Simulation summary

compound & symmetry & case & method & remark & result \\
\hline
Rb2S5 (001) & P212121 & S-terminated, with RbS beneath, from the bulk band edges & r2SCAN+rVV10 & - & ionization energy 4.75 eV \\
La3CuO2S3 & Pnma & v_Cu defect & hybrid DFT (HSE06) & further charges may be stable & transition level above valence band (0/-1) 0.02 eV; transition level below conduction band (0/-1) 1.81 eV \\
SbO2F & Cc & Sb_i defect, reservoirs: phases into which the host would decompose & r2SCAN with HSE06 band edges & further charges may be stable & formation energy with Fermi level at valence band top (charge +5) -4.99 eV; formation energy with Fermi level at valence band top (charge +4) -3.92 eV; formation energy with Fermi level at valence band top (charge +3) -2.83 eV; formation energy with Fermi level at valence band top (charge +2) 0.30 eV; formation energy with Fermi level at valence band top (charge +1) 2.64 eV \\
MgTi8S16 & P-3m1 & - & r2SCAN+rVV10 & - & exfoliation energy 24.0 meV/Å²; exfoliation energy 39 meV/atom; layer states at Fermi level 0.44 per eV per atom; layer work function 5.61 eV; layer thickness between outermost nuclei 8.98 Å \\